| Crystal | Case | Theory | Remark | Energy change per cell on H₂O uptake, relative to the bare film (negative if favourable) [eV] |
|---|---|---|---|---|
| polar o-phase (Pca21) HfO₂ (101) film with 8 layers of metal ions and vacuum on both sides | P along [001], double-sided H₂O adsorption (3 per face) with 1 H⁺ removed at P+ and re-adsorbed at P−, all per 36 Å² cell | r2SCAN on r2SCAN+rVV10 geometries | not checked against measurements; the bare film is only metastable | -10.218 |